{"formula": "BiO₆Sb₂Y₆", "sg": "No. 69", "xc": "r2SCAN meta-GGA", "energy of mixing from Y2BiO2 and Y2SbO2 in the I4/mmm structure [meV/atom]": -0.007}